Within DFT-HSE06, a carbon substitutional on nitrogen (C_{N}) (next to 4 Hf, 1 Mo and 1 Ti) in orthorhombic hafnium titanium molybdenum nitride Hf2TiMoN2 (space group Amm2) (1 out of 8) is found to have a D(E) averaged from about 0.4 eV below to about 0.4 eV above EF of 0.341 states/eV per atom. Within DFT-HSE06, monoclinic manganese vanadium boride Mn7VB8 (space group C2) (near configuration) is found to have a D(E) averaged from about 0.4 eV below to about 0.4 eV above EF of 0.254 states/eV per atom, a near-EF spin polarization of -13.77 %, a net magnetic moment of the simulation cell (spin only) of 36.42 μB and a maximum atom-resolved spin moment of 3.044 μB. orthorhombic TiGeO4 (space group Pmc2_1) was studied in r2SCAN50, where its theoretical maximum bandgap in the neighbourhood of the Fermi energy equals 8.314 eV and its theoretical energy gap between occupied and unoccupied states equals 8.314 eV. A nanosheet of monoclinic Sc2Bi2Sb2Te9 (space group Cm) (2-layer) was studied in r2SCAN+D3(BJ), where its ionization potential (IP) equals 5.12 eV. Within r2SCAN+SOC, the (100) surface of HfNb4N5 (space group I4/m) (3.5 Å film) is found to have a surface energy σ of 1.73 J m-2. Within DFT-r2SCAN, a gold substitutional on copper (Au_{Cu}) in monoclinic KH3Cu2S2O10 (space group C2/m) (1 out of 4) is found to have a maximum atom-resolved spin moment of 0.722 μB. Within rVV10, a nanosheet of monoclinic AsSe2 (space group C2/m) (thickness 1 layer) is found to have a cleavage energy Ecl of 0.39 J m-2. cubic Co-Ga compound CoGa2 (space group Fm-3m) was studied in DFT-PBEsol, where its cell volume per atom equals 14.5 Å³ per atom.